Simulation summary

crystal	symmetry	system	theory	remark	result
amorphous In-Zn oxide (In:Zn = 2:1)	-	O atom (bonded to 3 In and 1 Zn; 3.99 Å from the defect) at an O vacancy holding one H (charge +1; as H on metal; the missing O was bonded to 3 In and 1 Zn; nearest metals In at 1.9 Å, In at 2.3 Å, In at 2.3 Å, Zn at 2.7 Å and In at 3.3 Å)	LAK on r²SCAN geometries	such values missed their lab check; a learned potential made the glass	¹⁷O C_Q 2.62 MHz
bare C54-TiSi2(001)	-	surface Ti atom (bonded to 8 Si, and to F of the adsorbate; 0.1 Å above the adsorbate-free surface's top heavy atom; one of 2 alike) beside intact adsorbed TiF4, coverage 0.64 per nm²	RPBE ΔSCF on r²SCAN+rVV10 geometries	its lab check passed, but had no case like this; the thin slab distorts; the surface is metastable, as it has a lower form; its calibration, in a metal, may not carry over	BE(Ti 2p3/2) relative to the Fermi edge with single-line experimental calibration 454.25 eV
amorphous In-Ga-Zn oxide (In:Ga:Zn = 2:1:3)	-	Zn atom (bonded to 4 O; 3.99 Å from the defect) at an O vacancy holding one H (charge -1; as H on metal; the missing O was bonded to 1 In and 2 Zn; nearest metals Zn at 1.2 Å, In at 1.8 Å, Zn at 2.0 Å, Zn at 3.2 Å and Zn at 3.3 Å)	r2SCAN	not checked against measurements; a learned potential made the glass; it may ionize in a larger cell; metals trap two of the electrons, and in HSE06 such forms are almost never as stable as charge +1; without the cell's charged background, about 0.2 eV higher per unit of positive charge; with the core hole its sign may differ	initial-state Zn 1s core-level binding energy shift relative to the Zn average in the defect-free film 0.01 eV; initial-state zinc 1s core-electron binding energy minus that of the same atom without the defect 0.32 eV
Nb2N	P-31m	Ge on N's site, the lowest of the inequivalent sites	RPBE on r²SCAN geometries	not checked against measurements	solution energy of Ge relative to bulk Ge and N₂ 4.87 eV
NbSi₂	P6₂22, no. 180	interstitial Ni atom	PBEsol on r²SCAN geometries	not checked against measurements	E_sol(Ni) vs. bulk Ni 0.92 eV
amorphous InGaZnO4	-	In atom (bonded to 6 O; 3.96 Å from the defect) at an O vacancy with one H 4.0 Å away (charge -1; as H on metal; the missing O was bonded to 1 In, 1 Ga and 1 Zn; the metals nearest to the vacant site are Ga at 1.4 Å, In at 1.7 Å, Zn at 2.2 Å, Zn at 3.3 Å and In at 3.5 Å)	LAK on r²SCAN geometries	such values missed their lab check, which had only other elements; a learned potential made the glass; metals trap two of the electrons, and in HSE06 such forms are almost never as stable as charge +1	¹¹⁵In NMR quadrupolar coupling parameter C_Q -144 MHz
TaC	Fm3̄m, no. 225	freestanding 0.22-nm-thick (100)-oriented thin film, 1 monolayer, 300 K, transport along [001]	RPBE on rescaled r²SCAN geometries	not checked against measurements	width-normalised ballistic conductance for a chemical potential shift of -0.2 eV 1.94 G₀/nm; width-normalised ballistic conductance for a chemical potential shift of -0.1 eV 1.83 G₀/nm; width-normalised ballistic conductance for a chemical potential shift of +0.1 eV 1.83 G₀/nm; width-normalised ballistic conductance for a chemical potential shift of +0.2 eV 2.00 G₀/nm
6-atom nickel cluster supported on the bare (101̄0) surface of wurtzite ZnO	-	unreacted on the surface	rev-vdW-DF2	the same calculation in r2SCAN+rVV10 missed its lab check	energy change on going from the flat-lying to the heaped or upright form -0.12 eV
amorphous mixed oxide of indium, gallium and zinc in the atomic proportions 2:3:1	-	Ga atom (bonded to 4 O at 1.82 to 1.86 Å), undefected host, quenched structure no. 3	HSE06 on r²SCAN geometries	such values missed their lab check; a learned potential made the glass	C_Q (e²qQ/h) of ⁷¹Ga 10.5 MHz
cyclo[CH₂CH₂CH₂CH₂CH₂]* + * → cyclo[CH₂CH₂CH₂CH₂CH]* + H* on Al/Cu-terminated CuAl(001) of the η2 phase, Miller indices referred to axes with b < c < a	-	-	optB88-vdW//rev-vdW-DF2	not checked against measurements	reaction energy E_rxn, non-interacting separate adsorbates -0.18 eV
α-quartz SiO₂	-	Re replacing Si, charge +2, spin 1/2, about C2 symmetry, nucleus: Si with 4 O at 1.58 to 1.73 Å, 3.28 Å from the atom with the most spin, mean of 2 alike	r²SCAN on HSE06 geometries	-	N↑ − N↓ in the atom's Voronoi cell 0.003 electrons
otherwise H-covered Si(001)-2×1	-	reaction GeH3SiH3(g) → GeH2SiH3* + H* (dissociative adsorption) at neighbouring atoms of two dimers in one row (bare Si and bare Si), 2.36 nm² cell	r²SCAN+rVV10	-	bond distance of the new Ge-Si bond in the product state 2.39 Å; bond distance of the new H-Si bond in the product state 1.49 Å
CoSi	P2₁3, no. 198	iodine trapped by the cobalt vacancy, I with 6 Co and 7 Si neighbors, one Si leaving its site to form the antisite Si_Co	RPBE on rescaled r²SCAN geometries	not checked against measurements; the small cell strains the interstitial, raising its energy	binding energy of interstitial iodine to the vacancy excluding ZPE (positive for attraction) 3.27 eV; zero-point-corrected vacancy binding energy E_bind of interstitial I (ZPE from r2SCAN, positive when binding is favorable) 3.26 eV
single palladium atom on the (110) face of niobium	-	-	PBEsol	the same calculation in r2SCAN+rVV10 missed its lab check on barriers	lowest hopping diffusion barrier 0.459 eV
Ti₅Si₃	P6₃/mcm, no. 193	Mn₅Si₃-type phase, stretched in the [0001] direction under uniaxial stress conditions	r2SCAN	run without spin, though a magnetic state lies lower at the highest stress	true stress in tension at 1% strain 2.61 GPa; true stress in tension at 2.5% strain 6.25 GPa; true stress in tension at 5% strain 11.6 GPa; true stress in tension at 7.5% strain 15.9 GPa
Al(CH3)Cl2 adsorbed on Al-terminated D023-ZrAl3(110)	-	-	rev-vdW-DF2	-	change in zero-point energy upon adsorption 0 eV; q_Bader(ads) -1.08 e; work-function difference between the surface with and without the adsorbate, one adsorbate per 1.47 nm² 0.30 eV; highest harmonic vibrational frequency of the adsorbate 3002 cm^-1
(110) face of rutile TiO₂ without adsorbates	-	reaction Ti(Me2amd)2* + H(Me2amd)(g) → Ti(Me2amd)3* + H* (on O) (Me2amd = N,N'-dimethylacetamidinate) at a top Ti atom (originally bonded to 5 O), simulation cell with a 1.15 nm² cross-section parallel to the surface	HSE06-D3(BJ)//r²SCAN+rVV10	not checked against measurements; a state may be metastable; crowded by its periodic images; sensitive to the slab's thickness	ΔE_uptake of the ligand 0.61 eV
monoclinic ZrO2	P21/c	Cr on Zr's site, charge -1, spin 3/2, about C1 symmetry, nucleus: O with 3 Zr at 2.08 to 2.14 Å, 2.79 Å from the atom with the most spin	HSE06	-	¹⁷O hyperfine coupling (Axx + Ayy + Azz)/3 -2.86 MHz; anisotropic part b of the ¹⁷O hyperfine interaction (A∥ = a_iso + 2b) -0.98 MHz; CQ(¹⁷O) 1.99 MHz; ηQ 0.36; N↑ − N↓ in the atom's Voronoi cell 0.013 electrons; s-orbital spin population in the atom's PAW sphere 0.001 electrons
clean InP(110) slab	-	reaction Bi(CH3)3(g) → Bi(CH3)2* + CH3* (dissociative adsorption; Bi(CH3)2 goes to the P atom and CH3 to the In atom) at two bonded surface atoms (bare In and bare P), calculated in a cell of 1.47 square nanometers	RPBE//r²SCAN+rVV10	not checked against measurements	initial-state adsorption energy ΔE_ads (negative if energetically favourable) 0.01 eV; energy of reaction from isolated reactants to product -0.33 eV
clean Ni(111) single-crystal surface	-	ordered monolayer of the phosphonic acid C11H25O4P (R-PO(OH)2 → RPO3H* + ½ H2, R = 11-hydroxyundecyl), 4.81 molecules per square nanometre, with 1 in the computational cell	optB88-vdW on rev-vdW-DF2 geometries	this kind of calculation missed its lab check; such changes were mostly too negative; noisy by about 0.05 eV	ΔΦ -0.63 eV
sapphire (Al₂O₃)	-	Ca replacing Al complexed with Cl replacing O, charge +2, spin 1, about C1 symmetry, nucleus: Ca with 7 O at 2.09 to 2.84 Å and 1 Cl at 2.50 Å, part of the defect, 4.04 Å from the atom with the most spin	DD-PBE0 on HSE06 geometries	the isotropic part lacks core polarization	a_iso for calcium-43 -11.8 MHz; anisotropic ⁴³Ca hyperfine constant b (A∥ = a + 2b) -1.78 MHz
an O vacancy with added 2 F near the interface of orthorhombic Hf0.5Zr0.5O2(100) on amorphous SiO2	-	1.9 Å into the amorphous SiO2 from interface 1	HSE06	one site in one model; shallow levels aren't counted	stable charge across the gap of orthorhombic Hf0.5Zr0.5O2 0.00 e
charge-compensated Gd/Ge co-doped polar orthorhombic Hf₀.₅Zr₀.₅O₂ (Pca2_1) with Gd on 6.25% and Ge on 3.12% of cation sites and vacancies on 1.56% of O sites	-	zero external stress, one Zr₁₅Hf₁₄Gd₂GeO₆₃ SQS supercell, one domain, index 1 for the long axis and 3 for the polar axis, pointing along P relative to fluorite	r²SCAN+rVV10	not checked against measurements	C11 330 GPa; C22 386 GPa; C33 385 GPa; C23 129 GPa; C13 109 GPa; C12 136 GPa
low-k organosilicate glass (SiCOH) with a 1:1 CH3:Si ratio (Si₂₂C₂₂O₃₃H₆₆ supercell)	-	one Kr atom, at the top of the barrier in one periodic cell's bottleneck, closest contact 2.78 Å between Kr of the gas and H of the glass, opening centred 1.68 Å from the nearest atom of the undisturbed structure	r²SCAN+rVV10	the glass is a bond-switching model; what the saddle joins is unconfirmed; the top is approximate, as no saddle converged	Kr Bader charge 0.01 e; maximum host-atom displacement 1.93 Å; deformation energy of the glass 0.41 eV